Calculated properties

Ga$_4$SbAs$_3$ [P$\bar{4}$3m] (lattice fixed to that of In$_4$SbAs$_3$) was studied in MACE-MPA-0 (machine-learned potential), where its polycrystalline shear modulus in the Voigt-Reuss-Hill approximation equals 24.42 GPa, its E$_{VRH}$ equals 51.97 GPa, its elastic constant C$_{11}$ equals 44.96 GPa, its elastic constant C$_{12}$ equals 7.34 GPa, its elastic constant C$_{44}$ equals 29.07 GPa and its Poisson's ratio from the Hill-averaged bulk and shear moduli equals 0.064.

YScAlN3 [C2/m] was studied in PET-OMAD-S (machine-learned potential), where its polycrystalline shear modulus in the Voigt-Reuss-Hill approximation equals 125.1 GPa, its E$_{VRH}$ equals 303.8 GPa, its Poisson's ratio from the Hill-averaged bulk and shear moduli equals 0.214, its longitudinal wave speed c$_L$ in a polycrystal equals 8.365 km/s, its polycrystalline transverse sound velocity equals 5.045 km/s and its Debye temperature Θ$_D$ from the average sound velocity equals 737.5 K.

Within PET-OMAD-S (machine-learned potential), LaScP [I4/mmm] is found to have a polycrystalline shear modulus in the Voigt-Reuss-Hill approximation of 40.43 GPa, an E$_{VRH}$ of 102.6 GPa, an elastic constant C$_{11}$ of 168.6 GPa, an elastic constant C$_{12}$ of -4.24 GPa, an elastic constant C$_{13}$ of 52.03 GPa and an elastic constant C$_{33}$ of 129.3 GPa.

Hg$_4$SeTe$_3$ [R$\bar{3}$m] was studied in DFT (PBEsol), where its polycrystalline shear modulus in the Voigt-Reuss-Hill approximation equals 22.77 GPa, its E$_{VRH}$ equals 61.71 GPa, its elastic constant C$_{33}$ equals 90.51 GPa, its elastic constant C$_{44}$ equals 33.87 GPa, its polycrystalline transverse sound velocity equals 1.503 km/s and its Debye temperature Θ$_D$ from the average sound velocity equals 169.8 K.

Within EAM (force field), Fe$_3$PtPd$_4$ [P4/mmm] is found to have a polycrystalline shear modulus in the Voigt-Reuss-Hill approximation of 61.22 GPa, an E$_{VRH}$ of 165.5 GPa, an elastic constant C$_{11}$ of 286.3 GPa, an elastic constant C$_{12}$ of 106.3 GPa, an elastic constant C$_{13}$ of 164.0 GPa and an elastic constant C$_{33}$ of 234.3 GPa.

In2AlAs3 [P3m1] was studied in vdW-DF2, where its polycrystalline shear modulus in the Voigt-Reuss-Hill approximation equals 24.70 GPa, its E$_{VRH}$ equals 62.03 GPa, its elastic constant C$_{11}$ equals 78.87 GPa, its elastic constant C$_{12}$ equals 26.15 GPa, its elastic constant C$_{13}$ equals 20.70 GPa and its elastic constant C$_{33}$ equals 87.72 GPa.

MnFe$_2$Pd$_3$ [P2/m] was studied in PET-OMat-S (machine-learned potential), where its polycrystalline shear modulus in the Voigt-Reuss-Hill approximation equals 66.11 GPa, its E$_{VRH}$ equals 170.1 GPa, its Poisson's ratio from the Hill-averaged bulk and shear moduli equals 0.287, its longitudinal wave speed c$_L$ in a polycrystal equals 4.833 km/s, its polycrystalline transverse sound velocity equals 2.642 km/s and its Debye temperature Θ$_D$ from the average sound velocity equals 362.2 K.

Cd3Zn3S5Se [Cm] was studied in Stillinger-Weber (force field), where its polycrystalline shear modulus in the Voigt-Reuss-Hill approximation equals 36.79 GPa and its E$_{VRH}$ equals 93.97 GPa.